{"compound": "SrPb2Bi", "space_group": "#123", "system": "under biaxial strain of -0.8% in the (110) plane", "method": "PBEsol", "remark": "without LO-TO splitting", "highest optical phonon frequency at Γ [cm^-1]": 130}
{"compound": "Hg4S3Se", "space_group": "#25", "method": "PET-MAD-S 1.6 (machine-learned potential)", "remark": "without LO-TO splitting", "highest optical phonon frequency at Γ [cm^-1]": 265}
{"compound": "Zr6PtSb2", "space_group": "#189", "system": "under biaxial strain of +1.2% in the (11-20) plane", "method": "PBEsol", "remark": "without LO-TO splitting", "highest optical phonon frequency at Γ [cm^-1]": 222}
{"compound": "InGaAl4N3P3", "space_group": "#8", "system": "uniaxial [100] strain of -1.5%", "method": "PBEsol", "remark": "without LO-TO splitting", "highest optical phonon frequency at Γ [cm^-1]": 698}
{"compound": "Zr2AuCu", "space_group": "#123", "method": "PBEsol", "remark": "without LO-TO splitting", "highest optical phonon frequency at Γ [cm^-1]": 204}
{"compound": "AcScTeO6", "space_group": "P312", "method": "PBEsol+D3(BJ)", "remark": "without LO-TO splitting", "highest optical phonon frequency at Γ [cm^-1]": 685}
{"compound": "SrRh3Zn2", "space_group": "#191", "method": "SevenNet-0 (machine-learned potential)", "remark": "without LO-TO splitting", "highest optical phonon frequency at Γ [cm^-1]": 225}
{"compound": "TaRu5Si4", "space_group": "#123", "system": "at a pressure of 8 GPa", "method": "HSEsol", "remark": "without LO-TO splitting", "highest optical phonon frequency at Γ [cm^-1]": 496}
{"compound": "ScPOTeSe2", "space_group": "P1", "method": "r2SCAN", "remark": "without LO-TO splitting", "highest optical phonon frequency at Γ [cm^-1]": 943}
{"compound": "BAlPSb", "space_group": "#160", "method": "r2SCAN", "remark": "without LO-TO splitting", "highest optical phonon frequency at Γ [cm^-1]": 669}
{"compound": "HfPt4Se9Te", "space_group": "#156", "system": "under biaxial strain of +2.4% in the (0001) plane", "method": "r2SCAN+D3(BJ)", "remark": "without LO-TO splitting", "highest optical phonon frequency at Γ [cm^-1]": 227}
{"compound": "Nb3W2Mo", "space_group": "#10", "system": "+2.25% uniaxial deformation along [001], cell otherwise fixed", "method": "r2SCAN", "remark": "without LO-TO splitting", "highest optical phonon frequency at Γ [cm^-1]": 233}